Pd(111) slab, initially bare, with H surface coverage of 15.3 atoms per square nanometre, 0.79 nm² slab cell by r²SCAN+rVV10 (remark: from a provisional projection; its electronic state is in doubt; r2SCAN+rVV10's magnetism here may be an artefact) -> average H-Pd ICOHP for added H at an fcc hollow site bonded to 3 Pd -1.65 eV, mean H–Pd bond index ICOBI at the fcc adsorption site (added H coordinated by 3 Pd) 0.24